Computed values

1. amorphous HfO2 on amorphous Al2O3, O atom (bonded to 2 Al at 1.78 to 1.79 Å and 1 Hf at 2.04 Å; 3.3 Å from the defect's centre; 1.0 Å into the amorphous Al2O3 from the interface) at interstitial H (charge +1; 0.6 Å into the amorphous HfO2 from the interface) in a stack: PBEsol ΔSCF on HSE06 geometries (remark: atoms' shifts narrowly missed their lab check; one small model of the interface; includes a wider rearrangement of the stack) core-level O 1s binding-energy shift (relative to the mean line inside the amorphous Al2O3 without the defect) 0.73 eV, initial-state part of the O 1s shift (relative to the mean line inside the amorphous Al2O3 without the defect) 0.85 eV, final-state (screening) part of the O 1s shift (relative to the mean line inside the amorphous Al2O3 without the defect) -0.12 eV
2. a shorted capacitor of polar (Pca21) Hf0.5Zr0.5O2 (001) between O-ended IrO2(100) electrodes, 8 cation planes thick, ordered alloy, rutile IrO2 strained to fit the film, abrupt single-domain model, polarization counted from cubic fluorite, with 1/2 O removed for each outermost cation at its top interface, polarized toward the top interface: TASK on r²SCAN+rVV10 geometries (remark: the same calculation in HSE06 missed its lab check; an electrode reconstructed; the film became distorted at an interface) electron barrier (interface that the polarization points away from) 4.24 eV, electron barrier (interface that the polarization points toward) 2.21 eV, hole barrier (interface that the polarization points away from) 1.09 eV, hole barrier (interface that the polarization points toward) 3.12 eV
3. InGaZnO4 [P2/m], interstitial F next to interstitial F, with its cations ordered, net spin 0 μB at charge 0 and 1 μB at charge -1, in a metastable form at charge 0: DD-r²SCAN (remark: a lower electronic state was found; it has rearranged away from the named sites; one charge is never the lowest (negative U); one vibration describes it poorly; such values missed their lab check) Huang Rhys factor (charge 0, from the geometry of charge -1) 78, effective phonon energy (charge 0, along the 0/-1 configuration coordinate) 31 meV, effective phonon energy (charge -1, along the 0/-1 configuration coordinate) 51 meV
4. the aqueous cleavage of the Si-Cl bond of Si(SiH3)3-Cl (a cluster model of silicon after a halogen's etch) by HF2⁻, 4 further explicit waters, etchant at 1 mol/L, associative path: PBE0-D3(BJ)/SMD//B3LYP-D4 (remark: this method missed its lab check; the change with temperature is unreliable; rough, as its top isn't a saddle) log10 of the Eyring rate per bond in s⁻¹ (80 °C, 1 mol/L of etchant) 7.0
5. reactant complex for gas-phase abstraction from Hf(CH3O)4 by atomic oxygen to give Hf(CH3O)3(HCHO) and OH, spin multiplicity 3: PBE0-D3(BJ)//ωB97X-D3(BJ) (remark: not checked against measurements) enthalpy at 298 K relative to the separated reactants -48.2 kJ/mol
6. tetragonal dititanium nitride [P42/mnm, tetragonal], P in an interstitial position (P_{i}), P kicks out one N and occupies its site, PH3 and H2 partial pressures of 1 bar each, neglecting compound formation: r²SCAN+rVV10 on rescaled r²SCAN geometries (remark: not checked against measurements; the lowest interstitial has a host atom off its site, which may take a high barrier to reach; in the undisturbed crystal it would dissolve less, bind to vacancies more strongly and perhaps move faster) log10 of the solubility in P atoms per host atom (100 °C) -4.6, log10 of the solubility in P atoms per host atom (400 °C) -2.2
7. tetragonal (P42/nmc) HfO2 with Sr on 6.25% of the cation sites and Nb on 12.5% of the cation sites, stress-free, one quasi-random Hf26Nb4Sr2O64 cell: HSE06 on r²SCAN+rVV10 geometries (remark: not checked against measurements; the tetragonal cell is distorted, and is tetragonal only on average) theoretical band gap (counting any defect levels) 4.76 eV
8. ordered Hf0.5Zr0.5O2 [Pc, monoclinic], La replacing Zr (La_{Zr}), polar orthorhombic phase, Hf and Zr in alternate (001) planes, charge +1, spin 1, about C1 symmetry, nucleus: Zr with 7 O at 2.02 to 2.28 Å, 7.23 Å from the atom with the most spin: r²SCAN on HSE06 geometries (remark: a lower, rearranged state exists; the defect's images may have set the spin's place; the isotropic part is numerically unsure by about 3 MHz; the isotropic part lacks core polarization; in a test radical the isotropic part was over 25% off the all-electron value) isotropic ⁹¹Zr hyperfine coupling a 6.49 MHz
9. zinc blende Si0.5Ge0.5, Nb replacing Si (Nb_{Si}), an ordered alloy, charge 0, spin 1/2, about D2d symmetry, nucleus: Ge with 3 Si at 2.39 to 2.40 Å and 1 Nb at 2.54 Å, 2.54 Å from the atom with the most spin, mean of 4 alike: hybrid DFT (HSE06) net spin on the atom (in its Voronoi cell) 0.004 electrons, net s spin on the atom (in its PAW sphere) -0.005 electrons, net p spin on the atom (in its PAW sphere) -0.018 electrons, net d spin on the atom (in its PAW sphere) 0.007 electrons
10. inward diffusion of H on Mo/Si-terminated MoSi2 (110) (tetragonal), θ_H = 1.9 atoms/nm², lowest surface minimum → lowest subsurface minimum ≤ 2.15 Å deep, tunneling excluded: r²SCAN+rVV10 + harmonic transition-state theory on rescaled rev-vdW-DF2 geometries and vibrations (remark: not checked against measurements) log10 of the rate constant in s⁻¹ (200 °C) -2.7, log10 of the rate constant in s⁻¹ (300 °C) 0.0, log10 of the rate constant in s⁻¹ (400 °C) 1.8
11. an intermediate of the gas-phase ligand exchange RhCl(CO)2 + SiF4 → RhF(CO)2 + SiClF3, singlet, with both the old and the new bonds: ωB97M-V//ωB97X-D3(BJ) (remark: not checked against measurements) enthalpy at 298 K relative to the separated reactants -11.6 kJ/mol
12. 4H-SiC [P63mc], N on C's site next to O on C's site, on the hexagonal site of C and the quasi-cubic site of C, net spin 1 μB at charge 0 and 0 μB at charge -1, in a metastable form at charge -1: hybrid DFT (HSE06) (remark: one charge is never the lowest (negative U); such values missed their lab check) emission width at 0 K (hole capture at charge -1) 0.46 eV